crystal  space group  case  functional  remark  result
(100)-oriented Na7Al2Sb5 surface  P2_1/m  -  r2SCAN+rVV10  -  surface energy σ 0.44 J m⁻²
CuTaO3  C2/m  -  an optimally tuned hybrid (PBE-based)  -  tuned fraction of short-range exact exchange 32.5 %; mean-square spread of the Wannier orbital chosen for optimal tuning 0.64 Å²
PdB26N27  P1  -  r2SCAN+rVV10  -  ΔH_f -1.26 eV per atom
Ti6Ga2C  P-3m1  -  PBEsol  -  G-modulus 44 GPa; Young's modulus of elasticity 118 GPa
Sc2NiSi  P2_1/m  -  r2SCAN  -  atomic volume 17.5 Å³/atom
(11-2)-oriented Ni2Rh3 surface  C2/m  -  r2SCAN  -  surface energy σ 2.07 J m⁻²
(31-2)-oriented TiNb4C4 surface  C2/m  -  RPBE  on (31−2), next to Nb  dissociative adsorption barrier of gas-phase NH3 (RPBE) 0.45 eV; RPBE energy barrier for NH3 dissociation from the molecularly adsorbed state 1.04 eV; RPBE transition-state energy for NH3 dissociation 0.451 eV; DFT-RPBE energy of side-by-side NH3 dissociation products -1.05 eV
Hf2ZnAl3  R-3m  -  r2SCAN  -  net magnetization 0.00 μB per atom
galenobismutite (PbBi2S4)  -  -  HSE06  -  calculated minimum direct band gap 1.74 eV; calculated band gap with SOC 1.04 eV
Ag2HgSiSeS3  Cm  -  r2SCAN  -  calculated band gap E_g 0.69 eV
TiCu3  P4/nmm  -  r2SCAN  -  K_0 149 GPa
ZnBeGe2N4  Pc  (230) surface  r2SCAN  may be polar  surface energy σ 2.12 J m⁻²